Calculated properties

compound; symmetry; case; experiment; method; remark; result
Cr₄Zn; #87; -; -; DFT-LDA; -; density of states within about 0.2 eV of the Fermi energy 0.882 states/eV per atom
Ti₅Zr; #189; -; -; SCAN+rVV10; -; density of states within about 0.2 eV of the Fermi energy 1.040 states/eV per atom
fcc calcium metal; -; uniaxial strain ε = -1.5% along [111]; -; SCAN; -; "density of states within about 0.2 eV of the Fermi energy 1.160 states/eV per atom; average electron speed at the Fermi level 4.378 10⁵ m/s; direction-averaged ω_p 4.639 eV; ab-plane unscreened plasma frequency 4.596 eV; intraband plasma energy for polarisation parallel to the c axis 4.723 eV; orientationally averaged ρλ figure of merit 12.50 10⁻¹⁶ Ω m²"
ZrNbSb; #139; -; -; DFT (r2SCAN); -; density of states within about 0.2 eV of the Fermi energy 0.537 states/eV per atom
MnSn2; P4/mmm; -; MnSn2 (tetragonal, I4/mcm): ordered moment = 2.33 μB (for Mn, 4.2 K); WC; not the ground state; "density of states within about 0.2 eV of the Fermi energy 0.746 states/eV per atom; average electron speed at the Fermi level 5.082 10⁵ m/s; spin polarization near the Fermi level -28.19 %; highest spin magnetic moment among all atomic sites 3.323 μB"
WMo₂Pt; #131; -; -; LDA (VWN); -; density of states within about 0.2 eV of the Fermi energy 0.933 states/eV per atom
HgGaS₂; #140; at the lattice parameters of InGaS₂; -; sX-LDA; -; density of states within about 0.2 eV of the Fermi energy 0.258 states/eV per atom
LiIrBi₂O₆; #146; -2.4% isotropic strain within the (112̄0) plane; -; DFT (r2SCAN); -; "density of states within about 0.2 eV of the Fermi energy 0.435 states/eV per atom; energy relative to the unstrained structure 5.978 meV per atom; direction-averaged in-plane stress σ_ip (positive for tension) -3.195 GPa"
LaPtBi2; P4/nmm; -; -; hybrid DFT (HSE06); -; density of states within about 0.2 eV of the Fermi energy 0.500 states/eV per atom
HfPdZn₄; #191; -; -; hybrid DFT (HSE06); -; density of states within about 0.2 eV of the Fermi energy 0.217 states/eV per atom
Pb₂C; #119; -; -; optB86b-vdW; doubtful; density of states within about 0.2 eV of the Fermi energy 0.478 states/eV per atom
MoPt₃; #139; -; -; hybrid DFT (HSE06); -; "density of states within about 0.2 eV of the Fermi energy 0.535 states/eV per atom; average electron speed at the Fermi level 5.891 10⁵ m/s"
SrPd2Al3; P6/mmm; -; -; hybrid DFT (HSE06); -; "density of states within about 0.2 eV of the Fermi energy 0.498 states/eV per atom; VRH shear modulus G 45.68 GPa; E_VRH 117.7 GPa; elastic constant C11 140.0 GPa; elastic constant C12 47.04 GPa; elastic constant C13 76.15 GPa"
LaCoRh; #74; at the lattice parameters of LaIrRh; -; DFT (PBEsol); -; "density of states within about 0.2 eV of the Fermi energy 1.104 states/eV per atom; spin polarization near the Fermi level -46.02 %; highest spin magnetic moment among all atomic sites 1.043 μB"
LaYPdZn; #38; -; -; BEEF-vdW; -; "density of states within about 0.2 eV of the Fermi energy 1.104 states/eV per atom; average electron speed at the Fermi level 2.473 10⁵ m/s"
L21 NbRu₂Al; -; +1.5% isotropic strain within the (001) plane; -; DFT (r2SCAN); -; "density of states within about 0.2 eV of the Fermi energy 0.042 states/eV per atom; energy relative to the unstrained structure 9.727 meV per atom; direction-averaged in-plane stress σ_ip (positive for tension) 7.006 GPa"
ordered VS₁.₅Te₀.₅; #156; at the lattice parameters of Ge₂S₃Te; -; rVV10; -; "density of states within about 0.2 eV of the Fermi energy 0.686 states/eV per atom; spin polarization near the Fermi level 86.38 %; highest spin magnetic moment among all atomic sites 1.181 μB"
TiS; P63/mmc; -2.4% biaxial strain in the (10-10) plane; -; DFT-LDA; doubtful: the average over energy may be far from the value at the Fermi level itself, and can even change the other way; density of states within about 0.2 eV of the Fermi energy 0.547 states/eV per atom
ZrIr₂Zn; #123; -; -; vdW-DF3-opt1; -; "density of states within about 0.2 eV of the Fermi energy 0.227 states/eV per atom; average electron speed at the Fermi level 5.807 10⁵ m/s"
Ti2TaSb; P4/mmm; -; -; DFT (r2SCAN); -; "density of states within about 0.2 eV of the Fermi energy 0.703 states/eV per atom; average electron speed at the Fermi level 3.513 10⁵ m/s; VRH shear modulus G 79.34 GPa; E_VRH 201.5 GPa; elastic constant C11 223.6 GPa; elastic constant C12 117.0 GPa"
Mg₂Hf₂Zr; #139; -; -; r²SCAN+SOC; -; density of states within about 0.2 eV of the Fermi energy 0.657 states/eV per atom
Nb6IrPd; I4/mmm; -; -; rVV10; -; density of states within about 0.2 eV of the Fermi energy 1.085 states/eV per atom
Zr₄ZnGa; #97; -; -; DFT-LDA; -; density of states within about 0.2 eV of the Fermi energy 0.904 states/eV per atom
HfNbRuZn; #139; [001], [110] shear strain component = +2.25%; -; DFT (PBEsol); -; "density of states within about 0.2 eV of the Fermi energy 0.735 states/eV per atom; energy relative to the unstrained structure 1.593 meV per atom; τ 1.425 GPa"
CsCl-type MoAl; -; -; -; MS2; -; "density of states within about 0.2 eV of the Fermi energy 1.374 states/eV per atom; average electron speed at the Fermi level 4.365 10⁵ m/s"
SrAlPt₂Ga₄; #38; at the lattice parameters of SrMgPt₂Ga₄; -; hybrid DFT (HSE06); -; density of states within about 0.2 eV of the Fermi energy 0.313 states/eV per atom
RhCu₅; #155; -; -; DFT (PBEsol); -; "density of states within about 0.2 eV of the Fermi energy 0.467 states/eV per atom; VRH shear modulus G 59.23 GPa; E_VRH 160.5 GPa; elastic constant C11 277.7 GPa; elastic constant C12 163.0 GPa; elastic constant C13 117.0 GPa"
Cu2PtNi; Pmmm; -; -; DFT (PBEsol); doubtful: the average over energy may be far from the value at the Fermi level itself, and can even change the other way; density of states within about 0.2 eV of the Fermi energy 1.320 states/eV per atom
NaCu₂; #227; -; -; hybrid DFT (HSE06); -; "density of states within about 0.2 eV of the Fermi energy 0.245 states/eV per atom; VRH shear modulus G 29.67 GPa; E_VRH 75.31 GPa; elastic constant C11 89.05 GPa; elastic constant C12 37.09 GPa; elastic constant C44 32.41 GPa"
Ti₆PdPb; #200; -; -; vdW-DF; doubtful: the average over energy may be far from the value at the Fermi level itself, and can even change the other way; density of states within about 0.2 eV of the Fermi energy 1.105 states/eV per atom
CaLa₂GeO; #123; at the lattice parameters of CaLa₂SnO; -; DFT (PBEsol); -; "density of states within about 0.2 eV of the Fermi energy 0.866 states/eV per atom; direction-averaged ω_p 3.937 eV; ab-plane unscreened plasma frequency 3.982 eV; intraband plasma energy for polarisation parallel to the c axis 3.847 eV; orientationally averaged ρλ figure of merit 13.67 10⁻¹⁶ Ω m²; basal-plane resistivity scaling figure of merit (ρ_0λ) 13.39 10⁻¹⁶ Ω m²"
Nb7Cu; P4/mmm; -; -; DFT (PBEsol); doubtful: the average over energy may be far from the value at the Fermi level itself, and can even change the other way; density of states within about 0.2 eV of the Fermi energy 0.963 states/eV per atom